{"compound": "clean (0001) surface of ruthenium", "system": "band of the torsion of CH3 bonded to three Ru (mixed with the rock of CH3 bonded to three Ru; one mode per cell) at the reacting site after the step InMe3 → InMe2* + Me*, computational cell 1.0 nm² in area", "method": "r²SCAN+rVV10", "remark": "such values missed their lab check in r2SCAN+rVV10; the product may have lower forms", "harmonic wavenumber [cm-1]": 473, "harmonic wavenumber with deuterium substituted for hydrogen [cm-1]": 335}
{"compound": "single-layer NbOI₂-type NbOClI in which Cl and I occupy alternate bridge sites and each short metal pair straddles a bridging Cl", "system": "energy-minimized from a polar starting model", "method": "HSE06 on r²SCAN+rVV10 geometries", "remark": "not checked against measurements", "2D polarization (in-plane) [pC/m]": 117, "metal-ion effective charge averaged over its polar off-centering [e]": 9.5}
{"compound": "cubic BAs", "system": "Si incorporated on the B sublattice next to a B vacancy defect, lowest-energy configuration for each charge state", "method": "r2SCAN meta-GGA", "remark": "the spin is unsure; not checked against measurements", "charge-state transition level (-1/0) referenced to the VBM [eV]": 0.54, "shift per unit pressure of the (0/-1) defect level measured from the valence band edge, E_T − E_V [meV/GPa]": -2, "pressure coefficient of E_C − ε(0/-1) [meV/GPa]": -5}
{"compound": "the reaction CCH2CCHCHCC* → CCHCHCC* + CH2C* on Ir(100)", "method": "rev-vdW-DF2", "remark": "the barrier may be too low, as DFT didn't follow the whole path", "r‡(C–C), breaking bond [Å]": 2.54, "transition-state imaginary-mode wavenumber with immobile slab atoms, sign dropped [cm-1]": 192, "net adsorbate charge at the transition state from Bader analysis [e]": -0.96, "zero-point energy correction to the forward activation energy [eV]": -0.12}
{"compound": "ZnInGaO4", "space_group": "R3m", "system": "Nb on In's site, ordered model, charge +2, no free-carrier scattering, 1e20 defects/cm³, averaged over directions", "method": "PBEsol (partly with r²SCAN force constants) + T-matrix and Boltzmann transport", "remark": "the same calculation in r2SCAN missed its lab check on dopants that give free carriers; the defect's scattering is probably a little low; the change in the bonds probably reaches beyond the atoms calculated; the real, disordered material conducts heat much less well; probably a little high, from the phonon mesh", "additional thermal resistivity at room temperature [m K/kW]": 11}
{"compound": "In on Hf's site near the interface of amorphous HfO2 on amorphous InGaZnO4", "system": "5.7 Å into the amorphous HfO2 from interface 1, at a site bonded to 7 O", "method": "HSE06 hybrid DFT", "remark": "one site in one model; a metastable level; this method missed its lab check", "0/-1 CTL referenced to the VBM of amorphous InGaZnO₄ [eV]": 1.13, "depth of the (0/-1) defect level below the conduction band edge of amorphous InGaZnO₄ [eV]": 1.50, "0/-1 CTL referenced to the VBM of amorphous HfO₂ [eV]": 0.71, "depth of the (0/-1) defect level below the conduction band edge of amorphous HfO₂ [eV]": 4.84}
{"compound": "(111) face of bare rhodium", "system": "ordered monolayer of the phosphonic acid C6H7O3P (R-PO(OH)2 → RPO3H* + ½ H2, R = phenyl), coverage 3.22 molecules nm⁻², 1 per surface cell", "method": "rev-vdW-DF2", "average number of bonds formed with the substrate [per molecule]": 2, "mean bonding distance between oxygen in the molecule and rhodium in the surface [Å]": 2.12}
{"compound": "the aqueous cleavage of the Si-N bond of Si(NH2)(OH)2-NHSiH3 (a cluster model of silicon nitride) by two HF", "system": "3 further explicit waters, etchant at 1 mol/L, its parts already together, associative path", "method": "PBE0-D3(BJ)/SMD//B3LYP-D4", "remark": "this method missed its lab check; probably overstates the barrier, as another protonated group would leave first; ωB97M-V's Si-N barriers are far below those from measured etch rates", "activation free energy at 25 °C (largest rise from the reactants or any earlier minimum) [kJ/mol]": 28.3, "log10 of the pseudo-first-order Eyring rate constant per bond in s⁻¹ at 25 °C and 1 mol/L preassociated etchant": 7.8}